First-principles data

Hf3WTi2N6 (C2/m) | PET-OMAD-S (machine-learned potential) | bulk modulus B_0: 282 GPa
ReNiSb (F-43m) | MACE-MPA-0 (machine-learned potential) | bulk modulus B_0: 164 GPa
antiperovskite Ti3TlN | PET-OMat-S (machine-learned potential) | bulk modulus B_0: 137 GPa
Ni2CoPd (P4/mmm) | EAM (force field) | bulk modulus B_0: 156 GPa
ScCd3C (No. 221) | PET-OMat-S (machine-learned potential) | bulk modulus B_0: 57 GPa
cubic PbMoO3 | PBEsol+U | bulk modulus B_0: 195 GPa
CrMoC2 (No. 123) | GGA-PBEsol | bulk modulus B_0: 310 GPa
GaAl2As3 (No. 119) | r²SCAN | bulk modulus B_0: 75 GPa